First-principles data

cubic VRuCoGa intermetallic (F-43m), (110) face, t_film = 8.2 Å / r2SCAN (remark: doubtful) / surface energy σ: 2.29 J/m²
tetragonal MoRu₃Al₂ intermetallic (P4/mmm) / PBEsol (remark: without LO-TO splitting) / top zone-centre optical mode: 353 cm^-1
L12 AuCu₃, Be(Au), 1 in every 8 substituted / r2SCAN / substitutional energy: 0.56 eV
B19 MoRh(001) surface (Pmma), t_film = 4.8 Å / optB88-vdW / DOS near EF (about ±0.2 eV): 1.331 states/eV per atom
monoclinic hafnium titanium selenide (HfTiSe₄) (P2/m) / optPBE-vdW / calculated bandgap: 0.00 eV
tetragonal yttrium scandium nitride (YScN₂) (I4₁/amd), (001) face, t_film = 11.6 Å / HSE06 / surface energy σ: 1.13 J/m²
triclinic Bi₂Ti₄O₁₁ (bismuth tetratitanate) (P-1), S(O) (site 5 of 6), 1 in every 22 substituted / r2SCAN / calculated max. energy gap near EF: 2.525 eV / calculated occupied-unoccupied gap: 2.525 eV; vs experimental value: undoped Bi2Ti4O11 (monoclinic, C2/c): optical gap 3.24 eV (powder, UV-Vis diffuse reflectance)
cubic francium cobalt fluoride (Fr₂CoF₆) (Fm-3m) / r2SCAN / calculated max. energy gap near EF: 1.716 eV / calculated occupied-unoccupied gap: 0.991 eV
U3Fe2PtGa3 (P-6) / SOGGA / calculated bandgap: 0.00 eV
Cs3RbMg4P4 (I4mm) / TPSS (remark: doubtful: it includes the strain energy of another functional's geometry) / formation enthalpy: -0.69 eV atom⁻¹
PdNi6 (R-3m), Co substituting for Ni (site 2 of 3), 4.17% Co / vdW-DF2 / DOS near EF (about ±0.4 eV): 1.490 states/eV per atom / spin polarization around the Fermi energy: -58.64 % / total spin moment ms of the cell: 16.16 Bohr magnetons / max. atomic spin moment ms: 1.679 Bohr magnetons
tetragonal Hf₂Pt₉Ga intermetallic (P4/mmm), neutral V(Hf), periodic cell with 24 atoms / r2SCAN / DOS near EF (about ±0.4 eV): 0.624 states/eV per atom
hexagonal HfIrIn intermetallic (P-62m), neutral V(Hf), periodic cell with 27 atoms / r²SCAN+SOC / DOS near EF (about ±0.4 eV): 0.500 states/eV per atom
orthorhombic Cd₄Hg₂SeSTe₄ (C222) / PBEsol / shear modulus (VRH average): 14.19 GPa / isotropic Young's modulus in the Voigt–Reuss–Hill (VRH) scheme: 38.59 GPa / highest Gamma-point phonon wavenumber of the calculated cell: 242.7 cm^-1 / E_mix (ref. Cd₂HgSTe₂ and Cd₂HgSeTe₂, both I-4m2): -0.269 meV per atom / Hill-averaged Poisson ratio: 0.360 / longitudinal sound velocity vl (polycrystalline): 3.170 km s⁻¹
orthorhombic TaCr₅ intermetallic (Cmmm) / PBEsol / DOS near EF (about ±0.4 eV): 0.672 states/eV per atom
HfTi3Mo4C8 (P-1), N substituting for C (site 2 of 3), 1 in 24 / r²SCAN+SOC (remark: doubtful: it includes the strain energy of another functional's geometry) / substitutional energy: -1.45 eV
LuH2Br, sheet / HSE06 / E_vac − E_CBM: 2.81 eV
thortveitite-type scandium pyrogermanate, In(Ge), 1 in every 6 substituted / WC (remark: doubtful: it includes the strain energy of another functional's geometry) / substitutional energy: 3.31 eV
tetragonal CdAs₂ (cadmium diarsenide) (I4₁22) / LDA / calculated max. energy gap near EF: 0.201 eV / calculated occupied-unoccupied gap: 0.201 eV; vs experimental value: band gap 1.0 eV (tetragonal)
rhombohedral PtNi₂Te₃S₃ (R3) / PBEsol+DMFT / maximum long-time d-shell magnetic moment in the paramagnetic phase: 0.093 Bohr magnetons / largest instantaneous d-electron local moment: 1.055 Bohr magnetons / mass enhancement factor: 1.128
InGa3TeSe3 (P1), neutral Ga vacancy (site 5 of 6), 32-atom cell, from the pure elements / r²SCAN+D3(BJ)-ATM+SOC (remark: doubtful: it includes the strain energy of another functional's geometry) / formation energy: 2.42 eV
rhombohedral YO (yttrium monoxide) (R-3m) / r²SCAN+rVV10 (remark: doubtful: it includes the strain energy of another functional's geometry) / formation enthalpy: -3.25 eV atom⁻¹
cubic UNi₄Zn intermetallic (F-43m), Cu(Zn), 1 in every 4 substituted / r2SCAN / unit-cell parameter a: 6.778 angstrom / ⟨dNN⟩ (dopant site, 16-fold coordination): 2.831 angstrom / lattice volume change on a per-atom basis: -0.585 %
trigonal hafnium titanium telluride (HfTiTe₄) (P-3m1), As(Te) (site 2 of 4), 1 in every 24 substituted / r²SCAN+D3(BJ) / substitutional energy: 0.75 eV